First-principles data

## Sr8O7 in Cmme
r2SCAN+rVV10 results
cell volume per atom: 18.7 Å^3/atom

## LiNb2O4H in No. 11
DFT (r2SCAN) results
cell volume per atom: 9.5 Å^3/atom

## AlYbNaH2F4 in No. 150
DFT (r2SCAN) results
cell volume per atom: 12.8 Å^3/atom

## Ir2Sr2CsSi7 in No. 63
DFT (r2SCAN) results
cell volume per atom: 21.2 Å^3/atom